With DFT (PBEsol), we obtain for ZrGeO₄ (space group #65) ((010) in-plane biaxial strain of -0.8%) a ΔE vs. the undeformed cell of 3.203 meV atom⁻¹ and a ⟨σ∥⟩ (tension positive) of -5.542 GPa.